Calculated properties

r²SCAN+SOC run on A15 Ti₃Au finished: density of states within about 0.4 eV of the Fermi level = 0.991 states/eV per atom
rev-vdW-DF2 run on La₄Sn₃PbO₄ (space group I4mm, tetragonal) (remark: doubtful) finished: density of states within about 0.4 eV of the Fermi level = 0.273 states/eV per atom
DFT (r2SCAN) run on VNiSi (space group Pnma) finished: density of states within about 0.4 eV of the Fermi level = 0.731 states/eV per atom
HSEsol run on Ba₃RuN₃ (space group P6₃/m, hexagonal) finished: density of states within about 0.4 eV of the Fermi level = 0.606 states/eV per atom
DFT (r2SCAN) run on InSbTe₂, arsenic-on-tellurium substitution (5-fold site) in a sheet, 1 of 16 replaced finished: density of states within about 0.4 eV of the Fermi level = 0.313 states/eV per atom
hybrid DFT (HSE06) run on Mg₂WRh₃ (space group P4/mmm, tetragonal), neutral missing magnesium atom, periodic cell with 24 atoms finished: density of states within about 0.4 eV of the Fermi level = 0.521 states/eV per atom
hybrid DFT (HSE06) run on rocksalt indium monotelluride, platinum-on-indium substitution, 1 of 16 replaced finished: density of states within about 0.4 eV of the Fermi level = 0.375 states/eV per atom
DFT (PBEsol) run on Sr₂BiF₂ (space group I4/mmm, tetragonal), neutral missing bismuth atom, periodic cell with 25 atoms finished: density of states within about 0.4 eV of the Fermi level = 0.210 states/eV per atom